Calculated properties

Crystal, System, Functional, Remark, Result
bare W(110) slab, "bis(ethylcyclopentadienyl)ruthenium adsorbed on a full inhibitor layer of butanethiol (bound by BuSH → C4H9* + S* + ½ H2; 2.7 per nm²), surface cell area 1.48 nm², p = 10 Pa", transition-state theory on rev-vdW-DF2//r2SCAN+rVV10, not checked against measurements; with estimated vibrations, "log10 of the equilibrium fractional coverage by the intact molecule, ignoring reactions (250 °C) -7.3"
clean TiN(100) surface, "MoCl5 adsorbed on a full inhibitor layer of trimethoxy(phenyl)silane (bound by SiPh(OMe)3 → SiC8H11O2* + CH3O*; 1.1 per nm²), less one molecule per cell,, surface cell area 1.78 nm², p = 10 Pa", transition-state theory on optB88-vdW//r2SCAN+rVV10, not checked against measurements; with estimated vibrations, "log10 of the equilibrium fractional coverage by the intact molecule, ignoring reactions (400 °C) 0.0"
a-SiO₂ with a surface OH coverage of 4.1 per nm², "HfI4 adsorbed on a full inhibitor layer of bis(dimethylamino)dimethylsilane (bound by SiMe2(NMe2)2 + H* → SiC4H12N* + C2H7N; 2.1 per nm²), less one molecule per cell,, surface cell area 1.45 nm², p = 10 Pa", transition-state theory on optB88-vdW//r2SCAN+rVV10, not checked against measurements; one patch of a glass that a learned potential made; the reference layer relaxed to a lower form; the slab has a lower form; with estimated vibrations, "log10 of the equilibrium fractional coverage by the intact molecule, ignoring reactions (250 °C) -6.4"
a-Al₂O₃ with a surface OH coverage of 7.2 per nm², "HfCl4 adsorbed on a full inhibitor layer of butylphosphonic acid (bound by BuPO3H2 + OH* → PC4H10O3* + H2O; 5.4 per nm²), surface cell area 1.11 nm², p = 10 Pa", transition-state theory on r2SCAN+rVV10, not checked against measurements; one patch of a glass that a learned potential made; the reference layer relaxed to a lower form; the slab has a lower form; with estimated vibrations, "log10 of the equilibrium fractional coverage by the intact molecule, ignoring reactions (250 °C) -9.5"
"NH₂/NH-terminated amorphous Si₃N₄ (4.3 NH₂/nm², 4.3 NH/nm²)", "(cyclopentadienyl)tris(dimethylamido)hafnium adsorbed on a full inhibitor layer of acetic acid (bound by AcOH + NH2* → C2H3O2* + NH3; 4.3 per nm²), less one molecule per cell,, surface cell area 1.16 nm², p = 10 Pa", transition-state theory on rev-vdW-DF2//r2SCAN+rVV10, not checked against measurements; one patch of a glass that a learned potential made; the slab has a lower form; with estimated vibrations, "log10 of the equilibrium fractional coverage by the intact molecule, ignoring reactions (250 °C) -9.2"
a-TiO₂ with a surface OH coverage of 4.1 per nm², "H2O adsorbed on a full inhibitor layer of butanethiol (bound by BuSH + OH* → C4H9S* + H2O; 2.7 per nm²), surface cell area 1.46 nm², p = 10 Pa", transition-state theory on optB88-vdW//r2SCAN+rVV10, r2SCAN+rVV10 missed its lab check on layers' densities and losses; one patch of a glass that a learned potential made, "log10 of the equilibrium fractional coverage by the intact molecule, ignoring reactions (250 °C) -4.8"
bare Mo(110) slab, "butanal adsorbed, surface cell area 1.12 nm², p = 10 Pa", transition-state theory on r2SCAN+rVV10, -, "log10 of the equilibrium fractional coverage by the intact molecule, ignoring reactions (250 °C) 0.0"
bare Cu(111), "MoO2Br2 adsorbed, 0.88 nm² cell, gas at 10 Pa", transition-state theory on optB88-vdW//r2SCAN+rVV10, not checked against measurements, "log10 of the equilibrium fractional coverage by the intact molecule, ignoring reactions (250 °C) -3.0"
bare Ru(0001) slab, "tricarbonyl(trimethylenemethane)ruthenium adsorbed on a full inhibitor layer of trichloro(propyl)silane (bound by Si(nPr)Cl3 → SiC3H7Cl* + 2 Cl*; 1.3 per nm²), less one molecule per cell,, surface cell area 1.57 nm², p = 10 Pa", transition-state theory on optB88-vdW//r2SCAN+rVV10, not checked against measurements; with estimated vibrations, "log10 of the equilibrium fractional coverage by the intact molecule, ignoring reactions (250 °C) 0.0"
amorphous HfO2 with 6.7 OH per nm², "dichlorobis(cyclopentadienyl)hafnium adsorbed on a full inhibitor layer of acetic acid (bound by AcOH + OH* → C2H3O2* + H2O; 6.7 per nm²), 1.19 nm² cell, gas at 10 Pa", transition-state theory on HSE06-D3(BJ)//r2SCAN+rVV10, not checked against measurements; one patch of a glass that a learned potential made; with estimated vibrations, "log10 of the equilibrium fractional coverage by the intact molecule, ignoring reactions (250 °C) -5.2"
amorphous MoO₃ with 4.1 OH/nm² (model of the native oxide on Mo), "(cyclopentadienyl)tris(dimethylamido)hafnium adsorbed, surface cell area 1.46 nm², p = 10 Pa", transition-state theory on optB88-vdW//r2SCAN+rVV10, not checked against measurements; an electron probably moves on adsorption; its electronic state is in doubt; one patch of a glass that a learned potential made, "log10 of the equilibrium fractional coverage by the intact molecule, ignoring reactions (250 °C) -4.6"
a-Ta₂O₅ with a surface OH coverage of 4.7 per nm², "tetrakis(dimethylamido)hafnium adsorbed on a full inhibitor layer of (dimethylamino)trimethylsilane (bound by SiMe3(NMe2) + H* → SiC3H9* + C2H7N; 3.9 per nm²), surface cell area 1.27 nm², p = 10 Pa", transition-state theory on HSE06-D3(BJ)//r2SCAN+rVV10, not checked against measurements; one patch of a glass that a learned potential made; the slab has a lower form; with estimated vibrations, "log10 of the equilibrium fractional coverage by the intact molecule, ignoring reactions (250 °C) -8.7"